Task: estimate the r²SCAN+rVV10 result for the reaction GeCl3* → GeCl2* + Cl* (decomposition of an adsorbed fragment; the group's Cl moves to a surface Si atom that is two bonds from its site, and its Ge atom bonds to a surface Ge atom that is two bonds from its site) at the two atoms of one dimer (Si-GeCl3 and Si-Cl) on otherwise adsorbate-free Si0.5Ge0.5(001) 2×1 surface, epitaxially strained to Si (−2.0%) (surface cell area 2.36 nm²) (remark: a state with two lone dangling bonds may have a lower, spin-polarized form; one random arrangement of the alloy; the reference surface relaxed to a lower form; the surface rearranged as it relaxed).
Answer: change in zero-point energy on reaction 0.01 eV

Task: estimate the r²SCAN result for solute Zn atoms in NbSi2 [P6222] (chemical potentials bounded by the elemental phases or spontaneous vacancy formation, competing compounds not considered) (remark: this method missed its lab check).
Answer: Nb-rich equilibrium activation enthalpy of diffusion via V_Si, with its most stable site as the zero of energy 2.46 eV and Si-rich equilibrium activation enthalpy of diffusion via V_Si, with its most stable site as the zero of energy 3.26 eV

Q: What does r²SCAN give for an O atom (bonded to 3 In; 2.85 Å from the defect) at interstitial H (charge -1; as a hydroxyl; nearest metals Ga at 2.5 Å, In at 2.7 Å, In at 2.8 Å, In at 3.0 Å and Ga at 3.0 Å) in amorphous In-Ga-Zn oxide (In:Ga:Zn = 2:3:1) (remark: not checked against measurements; a learned potential made the glass; it may ionize in a larger cell; metals trap two of the electrons, and in HSE06 such forms are almost never as stable as charge +1; without the cell's charged background, about 0.2 eV higher per unit of positive charge; with the core hole its sign may differ)?
A: The O 1s XPS binding energy shift (initial-state approximation) referenced to the mean of all O sites in the defect-free film is -0.37 eV and the change in the atom's initial-state O 1s binding energy on introducing the defect is 0.07 eV.

Q: What does RPBE on rescaled r²SCAN geometries give for an additional H atom in a-Ru70Ta30 (single-cell result, rate-determining transition state of the easiest path percolating through the periodic cell, local environment Ru 1.70, Ru 1.76, Ta 1.98 Å, without zero-point energy) (remark: the same calculation in r2SCAN missed its lab check on diffusion barriers; for H in metallic glasses such barriers are mostly above the measured ones; a learned potential made the glass)?
A: The per-atom activation energy of the permeation coefficient with H2 gas as the reference state is 0.45 eV and the diffusion activation energy is 0.57 eV.

Task: estimate the ωB97M-V/SMD//B3LYP-D4 with no outer waters result for [ScCl(H2O)5]2+ (solvent: water) (octahedral, S = 0).
Answer: E_HOMO -10.854 eV, lowest unoccupied MO energy (orbital may be spatially diffuse) 0.290 eV, ΔE_solv (continuum model) -980.6 kJ/mol and dipole moment (origin at the center of mass) 17.03 D

Q: What does r²SCAN give for CdSe [F-43m] ([110] tensile deformation with full transverse and shear relaxation)?
A: The transverse strain perpendicular to the loading direction and to [001] at 15% tensile strain is 1.7 %, the transverse strain perpendicular to the loading direction and to [001] at 17.5% tensile strain is 1.9 %, the transverse strain perpendicular to the loading direction and to [001] at 20% tensile strain is 2.1 % and the transverse strain perpendicular to the loading direction and to [001] at 22.5% tensile strain is 1.8 %.

Q: What does HISS give for Mo_Al defect near the interface between amorphous Al2O3 and the amorphous InGa3Zn2O8 beneath it (d = 0.0 Å from interface 1 into a-InGa3Zn2O8, local coordination 5 × O) (remark: one site in one model; shallow levels aren't counted)?
A: The equilibrium trap charge state with EF at Ev of a-InGa3Zn2O8 is 3 e and the thermodynamically stable charge state for EF at the a-InGa3Zn2O8 CBM is 1 e.

Task: estimate the RPBE//r²SCAN+rVV10 result for the reaction O-H* + TaCl5 → O-TaCl4* + HCl (first ligand exchange) on hydroxylated monoclinic ZrO2(001), with 7.5 bridging OH per nm² (1.07 nm² surface cell) (remark: r2SCAN+rVV10 missed its lab check on barriers; a higher saddle may lie on the way; a lower path may exist; the path ends above the lowest product, and the step's own rise may be far lower; the saddle may be that of another motion).
Answer: overall barrier for reaction and desorption, taken as the largest uphill energy difference from any earlier to any later state 1.09 eV

Task: estimate the PBEsol + non-self-consistent spin-orbit coupling on rescaled r²SCAN geometries result for an unsupported (101) film with a thickness of 0.36 nm, made of Al3Ru2 [I4/mmm] (6 atomic layers, symmetric Al termination, as-cut d12 = 0.58 Å to the subsurface Al layer, T = 300 K, I ∥ [1-1-1]) (remark: not checked against measurements; partly reconstructed from the ideal cut).
Answer: G_ball/W (ΔEF = -0.2 eV) 2.45 G₀/nm, G_ball/W (ΔEF = -0.1 eV) 1.97 G₀/nm, G_ball/W (ΔEF = +0.1 eV) 1.51 G₀/nm and G_ball/W (ΔEF = +0.2 eV) 1.68 G₀/nm

Q: What does r²SCAN on HSE06 geometries give for the nitrogen-nitrogen pair (N_i–N_i) in wurtzite AlN [P63mc] (charge -1, spin 1/2, about C1 symmetry, nucleus: N with 1 N at 1.33 Å and 3 Al at 1.90 to 2.04 Å, part of the defect and with the most spin) (remark: in a test radical the isotropic part was over 25% off the all-electron value)?
A: The a_iso(¹⁴N) is 28.7 MHz and the ¹⁴N anisotropic hyperfine constant b (A∥ = a + 2b) is 28.0 MHz.

Q: What does r²SCAN give for O trapped at a vacancy of Si in NiSi2 [Fm-3m] (O next to 1 Si and 2 Ni, including the vacancy's formation, O taken from O2 gas, removed Si referred to the pure element) (remark: not checked against measurements)?
A: The heat of solution without zero-point correction is -1.00 eV and the dissolution energy including zero-point vibrational energy is -0.97 eV.

Q: What does r²SCAN give for a Zn atom (neighbours O at 1.94, 1.95, 1.99 and 2.00 Å; nearest metal Zn at 2.78 Å; 6.76 Å from the defect) at an O vacancy holding one H (charge 0; as H on metal; the missing O was bonded to 2 In and 2 Zn; nearest metals Zn at 1.8 Å, Zn at 2.1 Å, In at 2.5 Å, In at 2.8 Å and In at 3.1 Å) in amorphous In-Zn oxide (In:Zn = 2:1) (remark: a learned potential made the glass; it may ionize in a larger cell; this form is never the stable one in HSE06)?
A: The spin-up minus spin-down s-electron count in the atomic PAW sphere is 0.005 electrons, the np↑ − np↓ within the atomic PAW sphere is 0.005 electrons and the local d spin magnetization in the PAW sphere is 0.003 electrons.

Task: estimate the HSE06 at r²SCAN's lattice result for Ge on C's site next to N on C's site in C [Fd-3m] (charge -1, Cs symmetry, local vibrational mode: the only one).
Answer: harmonic wavenumber 1491 cm^-1

Task: estimate the HSE06 result for an added C atom (bonded to 3 O at 1.23 to 1.32 Å; 1.7 Å into the amorphous InGa3Zn2O8 from the interface) at C on O's site with added H (charge +7; 2.9 Å into the amorphous InGa3Zn2O8 from the interface) in a stack of amorphous InGa3Zn2O8 capped with amorphous HfO2 (remark: one small model of the interface; includes a wider rearrangement of the stack; an unsure alignment; atoms move off their sites).
Answer: ground-state IAO charge of C 0.78 e

Task: estimate the r²SCAN+rVV10 result for a single Au adatom on Rh(110) (remark: this method missed its lab check on barriers; the slab's magnetism may be an artefact).
Answer: minimum activation energy for surface diffusion by hopping 0.550 eV, hopping diffusion barrier along the second easiest direction 1.095 eV and energy barrier for the exchange mechanism with a surface atom 0.876 eV

Q: What does spin-polarized r²SCAN+rVV10 on geometries relaxed without spin give for a wurtzite-type ZnO(0001) capacitor with O-terminated IrO2(101) electrodes at zero bias (8 cation planes thick, rutile IrO2 strained to fit the film, abrupt single-domain model) (remark: the same calculation in r2SCAN+rVV10 missed its lab check; sensitive to spin; a band edge is near the Fermi level in r2SCAN+rVV10, so carriers may spill into the film; includes any change in the interface's bonding)?
A: The Φn(P away from electrode) − Φn(P toward electrode) is 0.87 eV.

Task: estimate the HSE06 result for W on Hf's site in HfO2 [Pca21] (charge -2, spin 1, about C1 symmetry, nucleus: W with 6 O at 2.09 to 2.32 Å and 1 Hf at 2.88 Å, part of the defect and with the most spin) (remark: transition-metal guests' couplings missed their lab check; this charge is never the stable one; much of the isotropic part may be the PAW potential's error; the PAW potential made test molecules' isotropic parts too large; the electron may be partly the host's own; the orbital term is left out, and may be large; the isotropic part lacks core polarization; in a test radical the isotropic part was over 25% off the all-electron value).
Answer: A_iso(¹⁸³W) -148 MHz

Task: estimate the r²SCAN+rVV10 result for the reaction Ga* + 3 F* + Ga(NMe2)3(g) → GaF2(NMe2)(g) + GaF(NMe2)2(g) at the added Ga atom (originally bonded to 6 F) on GaF3(01-12) with a single extra GaF3 formula unit (surface unit cell of 2.01 nm²) (remark: this method missed its lab check on which materials etch).
Answer: net reaction energy per atom removed 2.50 eV

Task: estimate the HISS result for carbon interstitial close to the SiO2/Si3N4 interface (1.3 Å into the amorphous SiO2 from interface 2, bonded to 1 N + 1 O + 1 Si at charge +2, bonded to 1 O + 2 Si at charge -2, Fermi level at the VBM of amorphous Si3N4, against graphite) (remark: one site in one model; its depth differs with its charge; not checked against measurements).
Answer: E_f (q = +2) 2.11 eV and E_f (q = +1) 2.92 eV

Task: estimate the r²SCAN on HSE06 geometries result for Ti on Mg's site next to a vacancy of O in MgO [Fm-3m] (charge +1, spin 1/2, about C2v symmetry, nucleus: Mg with 5 O at 2.06 to 2.10 Å, 4.23 Å from the atom with the most spin) (remark: the isotropic part lacks core polarization).
Answer: A_iso(²⁵Mg) 3.73 MHz and axial component b of the ²⁵Mg hyperfine tensor (A∥ = A_iso + 2b) 0.23 MHz

Q: What does ωB97M-V//r²SCAN+rVV10 give for the etch step *TiF2 + *O + HF(g) + H2O(g) → *TiF2-F + *O-H + H2O(g) (HF splitting its H-F bond over TiF2 and O, with H2O as the proton's relay) on (110)-oriented rutile TiO2 whose fluorinated surface holds 5.2 terminal and 5.2 bridging F ligands per square nanometre (site with one Ti initially coordinated to four O (1.86, 1.90, 1.90, 2.02 Å) and two F (1.97, 1.97 Å), 1.15 nm² surface cell) (remark: not checked against measurements; sensitive to the slab's thickness; the surface is metastable, as it has a lower form)?
A: The co-adsorption energy of both molecules before reaction (negative if bound) is -0.80 eV and the ΔE_rxn (separated reactants → separated products) is 0.55 eV.

Task: estimate the r²SCAN+rVV10//rev-vdW-DF2 result for H2(ads) on Mo(321) with an initial acetylacetonate coverage of 2.4 per nm² (1.67 nm² cell, acac: acetylacetonate) (remark: the same calculation in rev-vdW-DF2 missed its lab check on clean surfaces; it may split as it lands; the clean surface's cell may differ in width).
Answer: shift in adsorption energy vs. the clean surface (positive if weaker) 0.10 eV

Q: What does ωB97M-V/SMD//B3LYP-D4 give for the aqueous reaction SiF2(NH2)(N(SiH3)2) + H2O2 → SiF2(NH2)(OOH) + SiH3(NHSiH3) (undissociated molecules at 1 mol/L in pure water, no explicit solvent) (remark: checked against only a few measurements)?
A: The G(products) − G(reactants) at 25 °C is -10.6 kJ/mol and the reaction electronic energy is 0.8 kJ/mol.

Q: What does r²SCAN give for an O atom (bonded to 4 In; 3.52 Å from the defect) at interstitial H (charge -1; as a hydroxyl; nearest metals Zn at 2.2 Å, In at 2.5 Å, Zn at 2.5 Å, Zn at 2.6 Å and Zn at 2.7 Å) in amorphous indium zinc oxide with an atomic In:Zn ratio of 1:2 (remark: such values missed their lab check; a learned potential made the glass; it may ionize in a larger cell; metals trap two of the electrons, and in HSE06 such forms are almost never as stable as charge +1; includes a lasting rearrangement of the glass; the sign means little, as η is near 1)?
A: The oxygen-17 quadrupolar coupling C_Q is -1.71 MHz and the ηQ is 0.95.